Y2BiSb [R-3m] / r2SCAN+rVV10 / g(E<sub>F</sub>) 0.12 per eV per atom
Sc4AlN3 [P63/mmc] / r2SCAN / g(E<sub>F</sub>) 0.25 per eV per atom